- Ga2ZnAu2 (space group P-3m1): DFT (r2SCAN) nearest neighbours (Au–Ga) 2.54 Å, nearest neighbours (Au–Zn) 2.72 Å